DFT results

At the HISS level, a gold atom occupying a silicon lattice site (Au_Si) in beta-Si3N4 (total magnetic moment 1 μB for q = 0 and 0 μB for q = -1) (remark: the spin is unsure; this method missed its lab check) shows a transition level above valence band (0/-1) of 1.59 eV and a transition level below conduction band (0/-1) of 5.03 eV.

At the DFT-r2SCAN level, aluminum interstitial in hydrogenated silicon nitride glass (SiN:H), 20 at.% hydrogen (ensemble mean over amorphous models, lowest-energy site in each) (remark: not checked against measurements; the glass is a bond-switching model; an electronic state is unsure; charge or spin leaves the guest in some cells; the guest binds to a flaw of the glass in some cells) shows a transition level above valence band (+1/0) of 3.03 eV.

According to DFT-HSE06, interstitial Pd in HfO2 (Pca21) (remark: a lower state may be missing; less sure for a partly filled d or f shell; the host's gap may be too narrow; this method missed its lab check) has a transition level above valence band (+4/+2) of 1.07 eV, a transition level below conduction band (+4/+2) of 5.01 eV, a transition level above valence band (+2/+1) of 2.46 eV, a transition level below conduction band (+2/+1) of 3.62 eV, a transition level above valence band (+1/0) of 2.93 eV and a transition level below conduction band (+1/0) of 3.14 eV.

At the r2SCAN+rVV10 + SOC level, freestanding 1T-PtS2 monolayer with one Ni adatom (remark: such values missed their lab check) shows a transition level above valence band (+2/+1) of -0.71 eV, a transition level below conduction band (+2/+1) of 2.73 eV and a transition level relative to the vacuum level (+2/+1) of -7.31 eV.